First-principles data

Q: What does HSE06 give for Pb2Zn2STe2Se in Pm (remark: doubtful)?
A: The hole mass (harmonic mean over directions) is 0.628 m_e.